DFT results

Task: estimate the r2SCAN+rVV10 result for the (101) surface of Bi2In4S9 in P21/m.
Answer: surface energy 0.4 J/m²

Task: estimate the r2SCAN+U+rVV10 result for Br2Ni5O12Te4 in C2/c.
Answer: formation energy -1.1 eV per atom